Computed values

1. AlCs<sub>2</sub>As<sub>3</sub>O<sub>12</sub> (space group R-3m): DFT (r2SCAN) calculated band gap 0.0 eV
2. Cd2SeCl2 (space group P-3m1): G0W0 from r2SCAN (with r2SCAN's spin-orbit coupling added) calculated least direct gap by G0W0 with spin-orbit coupling 2.57 eV, calculated excess of the least direct gap over the band gap by G0W0 with spin-orbit coupling 0.03 eV
3. orthorhombic silicon disulfide: DFT (r2SCAN) density 1.92 g/cm³, energy above competing phases -440 meV/atom, cohesive energy 4.28 eV/atom; vs observed: density 2020 kg/m³ (298 K), cohesive energy 4.21 eV per atom (heats of formation)
4. α-GaPO4 (space group P3121): DFT (r2SCAN) (remark: without LO-TO splitting) highest zone-center phonon frequency 1187 cm-1
5. Au<sub>3</sub>Sr<sub>2</sub>Ge<sub>5</sub> (space group Ibam): PBEsol, at 300 K with vibrations volume at 300 K with vibrations by PBEsol 21.46 Å³ per atom
6. Cd<sub>3</sub>Au<sub>2</sub>KSb (space group P4/nmm): r2SCAN+rVV10, from the Fermi surface mean plasma frequency 4.23 eV
7. Nb6Ni16Ge7 (space group Fm-3m): DFT (r2SCAN) volume 13 Å³/atom
8. germanium dioxide (space group P4<sub>1</sub>2<sub>1</sub>2): the Bethe-Salpeter equation (on r2SCAN's bands) total oscillator strength of the first bright exciton 2.44 per nm³, height of the lowest singlet exciton above the lowest triplet 272.7 meV, binding energy of the lowest singlet exciton by the Bethe-Salpeter equation 0.761 eV, height of the first bright exciton above the lowest singlet 470 meV
9. Be<sub>2</sub>PtLi (space group Fm-3m): DFT-PBE net magnetic moment 0.0 μB/atom
10. potassium tin iodide (space group R3c): r2SCAN+rVV10 volume 44 Å³/atom
11. Y2HgZn3 (space group P6/mmm): r2SCAN+rVV10 net magnetic moment 0.0 μB/atom
12. Ta<sub>4</sub>Ca<sub>3</sub>O<sub>12</sub>F<sub>2</sub> (space group R-3m): HSE06, of the electrons alone, at long wavelengths birefringence 0.046, refractive index 1.961
13. CuSr<sub>2</sub>SiH<sub>2</sub> (space group R3m): DFT (r2SCAN) net magnetic moment 0.0 μB/atom
14. Be<sub>2</sub>Cu<sub>3</sub>Pd (space group P4/mmm): DFT (r2SCAN) formation energy -0.2 eV/atom
15. PtCdBa<sub>2</sub>O<sub>4</sub> (space group P4/mmm): DFT (r2SCAN) density 8.01 g/cm³, energy above competing phases 159 meV/atom, cohesive energy 4.62 eV/atom, states at Fermi level 0.05 per eV per atom
16. TlRbF<sub>2</sub> (space group Pmmn): DFT (r2SCAN) density 6.23 g/cm³, energy above competing phases 40 meV/atom, cohesive energy 3.48 eV/atom